Calculated properties

* orthorhombic ordered Hf<sub>0.5</sub>Zr<sub>0.5</sub>C (space group Pmmn, no. 59): PET-OMat-S (machine-learned potential) formation energy -0.96 eV/atom
* triclinic W<sub>12</sub>TaMo (space group P-1, no. 2): DFT-PBEsol bulk modulus B<sub>0</sub> 313 GPa
* orthorhombic Al<sub>3</sub>GaSb<sub>3</sub>Bi (space group Pmm2, no. 25): DFT (r2SCAN) cell parameter a 4.392 Å, unit cell dimension b 8.787 Å, lattice parameter c 6.213 Å
* CdI2-type iron(II) iodide, neutral H interstitial, 27 atoms per supercell: rVV10 max. displacement of host atoms 0.334 Å
* cubic Ir<sub>2</sub>P (diiridium phosphide) (space group Fm-3m, no. 225), (111)-oriented surface, slab thickness = 6.5 Å: RPBE workfunction 4.22 eV
* In3GaTeSe3 (space group P3m1): PBE+D3(BJ) bulk modulus B<sub>0</sub> 28 GPa
* monoclinic InS (indium monosulfide) (space group C2/m, no. 12), neutral antisite S on the In sublattice, biaxially strained by +1% in the (001) plane, cell of 36 atoms: PBE+D3(BJ) M<sub>tot</sub> per cell 0.936 μB, largest single-site spin moment (m<sub>max</sub>) 0.164 μB
* Al2O3 (space group R3m), Si substituting for Al (6-fold site), 1 in 14: DFT (LDA) (remark: doubtful: it includes the strain energy of another functional's geometry) substitution energy 4.47 eV